## CsGaAsH (space group No. 156)
PBE0-1/3 results
theoretical band-gap energy: 2.88 eV

## SrAg2Se2 (space group No. 164)
PET-OMAD-S (machine-learned potential) results
enthalpy of formation: -0.86 eV/atom

## Cs4BaSr3Bi4 (space group I-42m), +1.6% biaxial strain in the (001) plane
PET-OMat-S (machine-learned potential) results
lowest q = 0 optical phonon frequency ν_opt (minus sign if imaginary): 21.82 cm^-1

## CaV2O6 (space group No. 12)
DFT-HSE06 results
theoretical band-gap energy: 4.44 eV

## BaLaH5 (space group No. 15)
DFT-r2SCAN results
directional harmonic mean hole mass ⟨1/m_h*⟩⁻¹: 0.830 m_e

## MoAlN2 (space group No. 156)
PBEsol+DMFT results
theoretical band-gap energy: 0.00 eV

## CdZn3SSe3 (space group No. 156), in the unit cell of MgZn3SSe3
DFT-PBEsol results
remark: doubtful
ε_∞ (isotropic average): 7.132
zero-frequency electronic refractive index (directional average): 2.671

## NbPt2Cu (space group No. 123)
DFT-r2SCAN results
average volume per atom: 15.0 Å³/atom

## NbZn2Al3 (space group No. 123)
DFT-PBEsol results
theoretical band-gap energy: 0.00 eV

## TiNbSi (space group No. 129)
DFT-r2SCAN results
enthalpy of formation: -0.59 eV/atom

## GaAlB2Sb4 (space group No. 38)
HSEsol results
theoretical band-gap energy: 0.52 eV

## Y2CoRu3P4 (space group C222)
DFT-HSE06 results
enthalpy of formation: -1.15 eV/atom

## Au2InSn2Sb (space group No. 115)
vdW-DF-cx results
D(E) averaged from about 0.2 eV below to about 0.2 eV above E_F: 0.433 states/eV per atom

## MgZnSSe (space group No. 160), -2.4% biaxial strain parallel to (10-10)
DFT-PBEsol results
theoretical band-gap energy: 1.84 eV

## Ba6Bi2SbBr3 (space group No. 12)
DFT-r2SCAN results
volumetric mass density: 5.114 g/cm^3
average nearest-neighbor distance: 3.470 Å
lattice parameter a: 8.769 Å
b-axis length: 15.19 Å
unit-cell edge length c: 8.348 Å
conventional-cell β: 110.5 °

## MgNbIrNi (space group No. 216)
DFT-PBEsol results
c44: 93.93 GPa
free-carrier plasma energy averaged over all directions: 4.244 eV
orientationally averaged ρλ figure of merit: 10.24 10⁻¹⁶ Ω m²
Poisson's ratio (Voigt–Reuss–Hill average): 0.388